| Crystal | Space group | System | Theory | Remark | Result | experiment |
|---|---|---|---|---|---|---|
| Ti2CO2 | I-4m2 | P substituting for C, 1 in 5 | LDA | doubtful | net spin moment of the cell 0.000 μB; largest spin moment on one atom 0.000 μB | - |
| tetragonal ScZn2 | I41/amd | (001) surface, 11.8 Å film | PBE | - | density of states within about 0.2 eV of the Fermi level 0.772 states/eV per atom | - |
| monoclinic ordered NiGe0.5Si0.5 | P21 | (100) surface, 4.6 Å film | PBEsol | - | work function 4.6 eV | - |
| monoclinic YScTaNbO8 | P2 | - | PBEsol | - | hole mass (harmonic mean over directions) 2.157 m_e; shear modulus (Hill average) 37.88 GPa; Young's modulus (Hill average) 102.2 GPa; highest zone-centre vibration of the computed cell 808.1 cm⁻¹; Poisson's ratio (Hill average) 0.348; longitudinal speed of sound in a polycrystal 5.129 km/s | - |
| tetragonal BaNiS2 | P4/nmm | (001) surface, 8.8 Å film | PBEsol | - | mean distance to the nearest neighbour 2.488 Å; distance between the film's outermost nuclei 6.069 Å; shortest distance between two atoms 2.269 Å | - |
| monoclinic ZrSnS4 | P2/m | nanosheet, 1 layer | HSE06 | - | ionization energy 7.2 eV | - |
| 1T-PdTe2 | - | (10-10) surface, 10.5 Å film | optB88-vdW | - | work function 4.8 eV | - |
| Ga2TeSe | R3m | - | PBE+D3(BJ) | - | lattice constant a 3.937 Å; lattice constant c 24.27 Å; density 5.289 g/cm³; mean distance to the nearest neighbour 2.513 Å; mean spacing of the layers 8.092 Å | - |
| Nb4CN2 | I-4m2 | neutral N interstitial, 35-atom cell, from the pure elements | r²SCAN+SOC | doubtful: it includes the strain energy of another functional's geometry | defect formation energy -1.7 eV | - |
| monoclinic Sn2GeSiO8 | C2 | - | r2SCAN | - | calculated band gap 3.2 eV | - |
| cubic TeS3 | Im-3m | (111) surface, 9.6 Å film | PBEsol | - | electron affinity 5.2 eV | - |
| rhombohedral CdSnPAs | R3m | neutral V_P, 28-atom cell, from the pure elements | PBEsol | - | defect formation energy 0.9 eV | - |
| trigonal Zn5C2Te | P31m | neutral Te_C, under -2% of biaxial strain in the (0001) plane (on the ordered crystal's own axes), 24-atom cell, from the pure elements | PBE | - | defect formation energy 0.5 eV | - |
| rhombohedral Bi2Te3 | R-3m | nanosheet, 2 layers | HSE06@PBE | - | ionization energy 5.1 eV | Bi2Te3 (R-3m): ionisation energy 5.3 eV (photoemission threshold) |
| tetragonal CsGaRe2O6 | P4/mmm | Sb_Re, 1 in 6 | PBEsol | - | density of states within about 0.4 eV of the Fermi level 0.389 states/eV per atom | - |
| β-NaFeO2-type MgSiN2 | - | (100) surface, 13.3 Å film | revPBE | doubtful: it includes the strain energy of another functional's geometry | surface energy 1.7 J/m2 | - |
| orthorhombic Pd4Ni2Ge3 | Amm2 | - | optB88-vdW | - | energy of formation -0.4 eV/atom | - |
| monoclinic PbMg2I3Br3 | Pm | - | PET-OMat-S+D3(BJ) (machine-learned potential) | - | energy of formation -1.4 eV/atom | - |
| 1T-SnSSe | - | nanosheet, 1 layer | LDA | doubtful | ionization energy 6.2 eV | - |
| rhombohedral ordered Ga0.5Al1.5O3 | R3 | Si_Al (site 1 of 3), 1 in 12 | PBEsol | - | lattice constant a 4.856 Å; lattice constant c 13.11 Å; mean distance from the doped site to its 6 nearest neighbours 1.836 Å; change in volume per atom 0.918 % | - |
| ZnF2 | - | film with its surfaces parallel to the (001) planes, about 8 Å thick, with Hg for the outermost Zn | HSE06@PBE | - | electron affinity 4.0 eV | - |
| AlPO4 | P21 | (001) surface, 9.0 Å film | WC | - | calculated smallest direct gap 3.797 eV | - |
| Ga4Se3S | P3m1 | neutral Se vacancy (site 1 of 3), 32-atom cell, from the pure elements | PET-OMat-S+D3(BJ) (machine-learned potential) | - | defect formation energy 2.8 eV | - |
| rutile MoO2 | P42/mnm | (100) surface, 4.7 Å film | PBE | - | density of states within about 0.2 eV of the Fermi level 0.709 states/eV per atom; spin polarisation near the Fermi level -1.69 %; largest spin moment on one atom 1.301 μB | - |
| ordered Sn0.75Si0.25S2 | - | neutral Si_Sn (site 1 of 2) in a sheet, 24-atom cell | HSE06@PBE | - | electron affinity 5.1 eV | - |
| rhombohedral Ga2AlInO6 | R3 | neutral V_Al, 40-atom cell, from the pure elements | LAK | doubtful: it includes the strain energy of another functional's geometry | defect formation energy 13.4 eV | - |
| AlN | - | neutral V_Al, 36-atom cell, N-rich | LDA | doubtful: it includes the strain energy of another functional's geometry | defect formation energy 6.3 eV | - |
| hexagonal CsNiCl3 | P63/mmc | neutral Cs_i, 30-atom cell | PBEsol | - | net spin moment of the cell 11 μB; largest spin moment on one atom 1.398 μB | - |
| CaCrO4 | I41/amd | (110) surface, 10.4 Å film | PET-OMat-S (machine-learned potential) | - | surface energy 0.4 J/m2 | - |
| monoclinic MgCuO2 | P21/m | Ga_Cu (site 2 of 2), 1 in 8 | r2SCAN | - | calculated widest gap near the Fermi level 1.191 eV; calculated gap between filled and empty levels 0.000 eV | - |
| TiVO4 | Cmmm | - | LAK | - | net moment 0.2 μB/atom | - |
| BPC2 | - | film with its surfaces parallel to the (110) planes, about 11 Å thick ({112} on the underlying tetragonal axes), with In for the outermost B | LDA | - | electron affinity 4.7 eV | - |